- TaNiGe in P63mc: r2SCAN out-of-plane (c-axis) ρλ product 9.085 10⁻¹⁶ Ω m²
- CaMgVI6 in P312: vdW-DF2 (remark: doubtful) CBM effective mass 3.08 m_0
- TiCrC2 in R3m: LDA density of states N(E) averaged over approximately E_F ± 0.2 eV 0.083 states/eV per atom
- CdPbF6 in R-3: PBEsol average volume per atom 16 Å3/atom
- CsNaPbF6 in P312: r2SCAN E_form -2.6 eV per atom
- Ru2CoAl3 in P4/mmm: r2SCAN bulk modulus B_0 211 GPa
- ordered Cs0.5K1.5AuSb in Pm: MACE-MPA-0 (machine-learned potential) frequency of the lowest Γ-point optical mode (negative values denote imaginary frequencies) 31.17 cm-1
- ZrSnS2Se2 in Pm, at 6 gigapascals: PBEsol+SOC density of states N(E) averaged over approximately E_F ± 0.2 eV 0.177 states/eV per atom